First-principles data

Calculations on C2AS (P2_12_12_1) with r2SCAN+U, at the ground state's structure yield a Ce(III) 5d level depth below EC (est.) of 0.83 eV.